According to GGA-PBEsol, Co lattice sites left vacant at random in orthorhombic Co2Si in #62 (defect concentration 18% on the Co sublattice, 12.0 per 100 sites overall, FM starting configuration) (remark: any ferromagnetism of this host is weak, and may not be real; a cell changed shape, which a film might not allow) has an average local moment magnitude of 0.08 μ_B and a maximum absolute atomic magnetic moment of 0.70 μ_B.
According to GGA-PBEsol, antisite disorder in CoAl in Pm-3m (long-range order parameter 0.51, where 1 is ordered and 0 random, begun with parallel moments) (remark: a cell changed shape, which a film might not allow) has an average local moment magnitude of 0.30 μ_B and a maximum absolute atomic magnetic moment of 1.67 μ_B.